{"formula": "wurtzite AlN", "sg": "P63mc", "case": "Ta on Al's site, neutral, 2 unpaired electrons, averaged over directions", "xc": "HSE06 (partly with r²SCAN force constants) + T-matrix and Boltzmann transport", "remark": "the same calculation in r2SCAN missed its lab check; leaves out scattering by the defect's spin or reorientation", "lattice heat conductivity for 1 × 10¹⁷ defects per cubic centimetre at room temperature [W/(m K)]": 336, "phonon heat conductivity for 1 × 10¹⁸ defects per cubic centimetre at room temperature [W/(m K)]": 312, "lattice thermal conductivity at room temperature for a defect concentration of 1 × 10¹⁹ cm⁻³ [W/(m K)]": 235, "phonon thermal conductivity at room temperature and a defect density of 1 × 10²⁰ cm⁻³ [W/(m K)]": 105, "k_L (300 K, defect conc. 1e21 cm⁻³) [W/(m K)]": 27.1}
{"formula": "hydroxylated ZrO2 (monoclinic) (-111), 4.5 bridging OH/nm^2", "case": "reaction O-Zr(NEtMe)3* + H2O → O-Zr(NEtMe)2(OH)* + HNEtMe (co-reactant's ligand exchange; following O-H* + Zr(NEtMe)4 → O-Zr(NEtMe)3* + HNEtMe; the grafted Zr is bonded to two O of the surface), cell cross-section 1.33 nm² parallel to the surface", "xc": "transition-state theory on HSE06-D3(BJ)//r²SCAN+rVV10", "remark": "r2SCAN+rVV10 missed its lab check on barriers; the barrier may be largely the molecule's release from another site", "base-10 logarithm of the per-site rate (s⁻¹, per free site) of barrier crossing from the gas at 1 Torr and 200 °C": 2.3, "base-10 logarithm of the per-site rate (s⁻¹, per free site) of barrier crossing from the gas at 1 Torr and 300 °C": 2.2, "base-10 logarithm of the per-site rate (s⁻¹, per free site) of barrier crossing from the gas at 1 Torr and 400 °C": 2.1, "log k (base 10, s⁻¹) referenced to the adsorbed state, T = 100 °C": -0.2, "log k (base 10, s⁻¹) referenced to the adsorbed state, T = 200 °C": 2.6, "log k (base 10, s⁻¹) referenced to the adsorbed state, T = 300 °C": 4.3}